DFT results

Compound; Symmetry; System; Theory; Remark; Result
2H-tungsten diselenide; -; In_{W} center; r2SCAN+rVV10 with HSE06 band edges; further charges may be stable; number of unpaired electrons in the 0 charge state 1
monoclinic hafnium oxide; -; C_{Hf} center; r2SCAN with HSE06 band edges; -; "number of unpaired electrons in the +3 charge state 1; number of unpaired electrons in the +2 charge state 0.00; number of unpaired electrons in the +1 charge state 1; number of unpaired electrons in the 0 charge state 0.00; number of unpaired electrons in the -2 charge state 0.00; number of unpaired electrons in the -4 charge state 0.00"
thortveitite (Sc2Si2O7); C2/m; Al on Si's site; r2SCAN with HSE06 band edges; -; "number of unpaired electrons in the +1 charge state 0.00; number of unpaired electrons in the 0 charge state 1; number of unpaired electrons in the -1 charge state 0.00"
RbZn2(HPO4)(PO4); P-1; O_{i} center; r2SCAN with HSE06 band edges; -; "number of unpaired electrons in the +1 charge state 1; number of unpaired electrons in the 0 charge state 0.00; number of unpaired electrons in the -1 charge state 1; number of unpaired electrons in the -2 charge state 0.00"
Ga7AlO12; P-1; N_{O} center, crystallographic site 2i, (x, y, z) = (0.29, 0.06, 0.28); r2SCAN with HSE06 band edges; -; "number of unpaired electrons in the +1 charge state 2; number of unpaired electrons in the 0 charge state 1; number of unpaired electrons in the -1 charge state 0.00"
6H-zinc sulfide; P6_3mc; Vac_{S} center, Wyckoff site 2b, x = 1/3, y = 2/3, z = 0.29; r2SCAN with HSE06 band edges; -; "number of unpaired electrons in the +2 charge state 0.00; number of unpaired electrons in the 0 charge state 0.00; number of unpaired electrons in the -1 charge state 1; number of unpaired electrons in the -2 charge state 0.00"
B-tantalum pentoxide; -; B_{O} center, 8f site, fractional coordinates 0.11, 0.45, 0.97; r2SCAN with HSE06 band edges; further charges may be stable; "number of unpaired electrons in the +3 charge state 0.00; number of unpaired electrons in the 0 charge state 1; number of unpaired electrons in the -2 charge state 1"
ZnGaAlO4; Imma; Mg_{Al} center; r2SCAN with HSE06 band edges; further charges may be stable; "number of unpaired electrons in the 0 charge state 1; number of unpaired electrons in the -1 charge state 0.00"